PBEsol+D3(BJ) run on H12CuSnN2O6 in P-1 finished: magnetic moment = 0.0 μB/atom
PBE+U run on LiNiAs2O7 in P21 finished: magnetic moment = 0.1 μB/atom
PBE+U run on Tl2VO3 in Pnma finished: magnetic moment = 0.2 μB/atom
PBE+U run on tricalcium divanadate in C2/m finished: magnetic moment = 0.0 μB/atom
AM05 run on wolframite-type iron orthoniobate (remark: not the ground state) finished: magnetic moment = 0.8 μB/atom
DFT (PBE) run on Fe4CoPtNi2 in P4/mmm finished: magnetic moment = 1.8 μB/atom
DFT (PBEsol) run on Pb3SnRu2O9 in P4/mmm finished: magnetic moment = 0.3 μB/atom
AM05 run on HfVO4 in P-4m2 finished: magnetic moment = 0.2 μB/atom
DFT (PBEsol) run on Ni3SeO6 in R3 (remark: not the ground state) finished: magnetic moment = 0.6 μB/atom
PBE+U run on SrSbFeMnO6 in R3 finished: magnetic moment = 0.8 μB/atom
DFT (r2SCAN) run on Mn2Co4GaSn in R-3m finished: magnetic moment = 1.2 μB/atom
DFT (r2SCAN) run on Sb2RuFeO6 in Pmm2 finished: magnetic moment = 0.5 μB/atom
DFT (PBE) run on CoMg in P-6m2 finished: magnetic moment = 0.7 μB/atom
hybrid DFT (HSE06) run on CdNiFe4O8 in R3m, on the lattice of MgNiFe4O8 (remark: doubtful) finished: magnetic moment = 1.3 μB/atom
rev-vdW-DF2 run on MoReTe4 in P-6m2 finished: magnetic moment = 0.1 μB/atom
DFT (r2SCAN) run on HfVSe4 in P21/c finished: magnetic moment = 0.2 μB/atom
DFT (r2SCAN) run on Co5AgF12 in Cmmm finished: magnetic moment = 0.2 μB/atom
hybrid DFT (HSE06) run on EuGaO3 in C2/m finished: magnetic moment = 1.2 μB/atom
DFT (PBEsol) run on TiAg in Pm-3m, on the lattice of MgAg finished: magnetic moment = 0.5 μB/atom
DFT (LDA) run on Cr2PAs in Pmn21, +2% uniaxial strain along [010] finished: magnetic moment = 0.4 μB/atom
DFT (PBE) run on Mn3FeAs4 in Pm, on the lattice of Mn3FeP4 finished: magnetic moment = 0.6 μB/atom
DFT (PBE) run on Mn6ZnGe in P4/mmm, on the lattice of Mn6SnGe finished: magnetic moment = 1.8 μB/atom
DFT (r2SCAN) run on LaVF6 in Cmme finished: magnetic moment = 0.2 μB/atom
DFT (PBE) run on PbRuO3S in Amm2 finished: magnetic moment = 0.2 μB/atom
DFT (LDA) run on Fe9Pt2Pd in P4/mmm finished: magnetic moment = 2.0 μB/atom
DFT (PBE) run on Y5Ni19B6 in P6/mmm finished: magnetic moment = 0.0 μB/atom
PBE+U run on nickel monoxide in R-3m, +3% uniaxial strain along [11-20], other dimensions held finished: magnetic moment = 0.0 μB/atom
DFT (PBEsol) run on TiVO4 in P-421m, +1% uniaxial strain along [110] finished: magnetic moment = 0.2 μB/atom
DFT (PBEsol) run on double perovskite Ba2MnMoO6 in Fm-3m finished: magnetic moment = 0.5 μB/atom
DFT (PBE) run on Cu2CdSnO4 in P-3m1 finished: magnetic moment = 0.0 μB/atom
TPSS run on RuCo in R-3m (remark: not the ground state) finished: magnetic moment = 0.5 μB/atom
DFT (LDA) run on KTiSSe in Pmm2 finished: magnetic moment = 0.2 μB/atom